formula; method; log10 of the contact resistivity in Ω cm²
Si/amorphous Ti0.50Si0.50 interface (sample 11) with B in place of Si at site 1 of layer 2 (neighboring atoms: 1 Ti and 4 Si); a tunnelling model on r2SCAN (VASP, relaxed); -8.90